crystal  space group  method  n(589 nm) at 3° from the a axis  RI at 589 nm (along b)  589 nm index of refraction with vibration direction nearly normal to (001)
NiMnV2O7  C2  r2SCAN+U shifted to the HSE06 gap  2.36  2.56  2.58